According to transition-state theory on HSE06-D3(BJ)//r2SCAN+rVV10, the reaction [C5H7O2]* + HfCl4 → Cl* + [C5H7O2]HfCl3* at a full inhibitor layer of acetylacetone (enol) (bound by Hacac + OH* → C5H7O2* + H2O; 3.3 per nm²) on amorphous HfO2 with 6.7×10¹⁴ OH/cm² (supercell area 1.19 nm², p_gas = 10 Pa) (remark: not checked against measurements; from a constrained structure, not a true saddle; one patch of a glass that a learned potential made; the top may be a constrained point on the way into the layer; with estimated vibrations) has a base-10 logarithm of the per-site forward rate in s⁻¹ at 250 °C, assuming no reverse reaction of 4.1.

According to rev-vdW-DF2//r2SCAN+rVV10, the reaction HfCl4 → HfCl3* + Cl* at a full inhibitor layer of (dimethylamino)dimethyl(3,3,3-trifluoropropyl)silane (bound by SiMe2(C2H4CF3)(NMe2) → SiC6H13NF3* + CH3*; 1.3 per nm²), less one molecule per cell, on bare W(110) surface (lateral cell area: 1.48 nm²) (remark: not checked against measurements) has a saddle-point energy relative to the isolated reactants of -2.38 eV, an activation barrier relative to the adsorbed state of 0.20 eV, a change in transition-state energy due to the inhibitor (inhibited − uninhibited, most favorable site on each) of 0.23 eV and an energy change of reaction from isolated reactants to adsorbed products of -2.69 eV.

At the transition-state theory on optB88-vdW//r2SCAN+rVV10 level, the reaction RuCpEt(CO)2 → Ru(C5H5)(CO)2* + Et* (RuCpEt(CO)2 = dicarbonyl(cyclopentadienyl)(ethyl)ruthenium) at a full inhibitor layer of butanethiol (bound by BuSH → C4H9S* + ½ H2; 5.6 per nm²) on clean TiN(100) surface (supercell area 1.78 nm², p_gas = 10 Pa) (remark: not checked against measurements; from a constrained structure, not a true saddle; its electronic state is in doubt; the final products' energy is unknown; the reference layer relaxed to a lower form; with estimated vibrations) shows a log10 of the net rate per site in s⁻¹ at 150 °C, for this reaction in the absence of competing ones of -62.0, a log10 of the net rate per site in s⁻¹ at 250 °C, for this reaction in the absence of competing ones of -50.3 and a log10 of the net rate per site in s⁻¹ at 350 °C, for this reaction in the absence of competing ones of -42.2.

According to transition-state theory on rev-vdW-DF2//r2SCAN+rVV10, the reaction Ru(tmm)(CO)3 → Ru(tmm)(CO)2* + CO (Ru(tmm)(CO)3 = tricarbonyl(trimethylenemethane)ruthenium) at a full inhibitor layer of 3-hexyne (bound by hexyne + H* → C6H11*; 2.7 per nm²) on amorphous WO3, OH coverage 4.1 nm⁻² (native WOx model) (supercell area 1.46 nm², p_gas = 10 Pa) (remark: not checked against measurements; from a constrained structure, not a true saddle; one patch of a glass that a learned potential made; with estimated vibrations) has a log10 of the net rate per site in s⁻¹ at 150 °C, for this reaction in the absence of competing ones of -22.4, a log10 of the net rate per site in s⁻¹ at 250 °C, for this reaction in the absence of competing ones of -18.3 and a log10 of the net rate per site in s⁻¹ at 350 °C, for this reaction in the absence of competing ones of -15.4.